First-principles data

We ran rev-vdW-DF2 on r²SCAN+rVV10 geometries on a single bromine atom on a perfect, unsupported monolayer of hexagonal BN (remark: r2SCAN+rVV10 missed the one such barrier measured; bonds of the sheet break open; the atom probably desorbs more easily than it passes; partly strain, at r2SCAN+rVV10's lattice constant) and found that its E$_{a}$ for sheet penetration from the landing site is 10.02 eV.

We ran rev-vdW-DF2 on r²SCAN+rVV10 geometries on a single Au adatom on suspended graphene with one C vacancy, biaxially stretched by 6% (remark: not checked against measurements; leaving the opening costs more) and found that its barrier to cross the sheet from its landing position is 0.70 eV.

When Ru (single atom) / pristine free-standing graphene is calculated with r²SCAN+rVV10 (remark: not checked against measurements), the barrier to cross the sheet from its landing position is 7.67 eV.

We ran rev-vdW-DF2 on r²SCAN+rVV10 geometries on one Mo atom on free-standing pristine monolayer 1H-MoSe2 (remark: not checked against measurements; a trap on the path costs more to leave; assumes that the spin changes freely) and found that its barrier to cross the sheet from its landing position is 0.19 eV.

We ran HSE06+rVV10 on r²SCAN+rVV10 geometries on Ni single atom on pristine 1H-phase WSe$_{2}$ monolayer, free-standing (remark: not checked against measurements) and found that its barrier to cross the sheet from its landing position is 1.49 eV.

We ran r²SCAN+rVV10 on single Zn atom on freestanding 1H-WSe$_{2}$ monolayer with two adjacent Se vacancies in the top Se layer (remark: not checked against measurements) and found that its permeation barrier through the sheet from the upper side, relative to the adsorption site where the atom lands is 2.89 eV, its ΔE‡ for upward passage through the sheet, relative to the landing site on the lower face is 2.11 eV and its trans-sheet penetration energy barrier measured from the deepest adsorption or binding site is 2.91 eV.

When one K atom on suspended single-layer 1T-HfS$_{2}$ with a closest-spaced pair of V_S, one per face is calculated with RPBE on r²SCAN+rVV10 geometries (remark: not checked against measurements), the barrier to cross the sheet from its landing position is 2.86 eV.

When one Ru atom on free-standing pristine monolayer 1T-SnS2 is calculated with r²SCAN+rVV10 (remark: not checked against measurements; assumes that the spin changes freely), the barrier to cross the sheet from its landing position is 1.82 eV.

We ran RPBE on r²SCAN+rVV10 geometries on one Ni atom on a free-standing graphene membrane with a H-terminated nanopore made by removing one six-membered ring, with 6 rim atoms bearing one H each (remark: not checked against measurements) and found that its barrier to cross the sheet from its landing position is 0.94 eV.

We ran HSE06+rVV10 on r²SCAN+rVV10 geometries on free-standing monolayer h-BN with a four-atom hole (one N and its three neighbours) whose 6 rim atoms each carry one H, plus one adsorbed V atom (remark: not checked against measurements) and found that its barrier to cross the sheet from its landing position is 1.03 eV.

When one iridium atom on free-standing monolayer 1H-WSe$_{2}$ with a vacancy of one tungsten and three of its selenium neighbours (cut from the upper face) is calculated with RPBE on r²SCAN+rVV10 geometries (remark: not checked against measurements; leaving the opening costs more), the ΔE‡ for upward passage through the sheet, relative to the landing site on the lower face is 0.06 eV.

We ran RPBE on r²SCAN+rVV10 geometries on one Co atom on free-standing graphene with a four-atom vacancy (one C plus its three nearest neighbours removed) whose 6 rim atoms each carry one H (remark: not checked against measurements; leaving the opening costs more) and found that its barrier to cross the sheet from its landing position is 0.83 eV.